r2SCAN predicts that delafossite CuScO2 (R-3m) (temperature: 300) has a lattice thermal conductivity along [001] at 300 K obtained by solving the BTE with r2SCAN force constants of 29.09 W/(m·K). r2SCAN+rVV10 gives the MgCd3Te4(331) surface (P-43m) a surface energy σ of 0.48 J/m^2. r2SCAN+U gives FeOF (Pnma) a ΔH_f of -1.98 eV atom⁻¹. r2SCAN gives Pd5Au2In2 (Cmcm) a density ρ of 12.95 g/cc, an energy relative to competing phases of 22 meV/atom, a crystal binding energy relative to isolated atoms of 4.00 eV atom⁻¹ and a D(E_F) of 0.28 per eV per atom.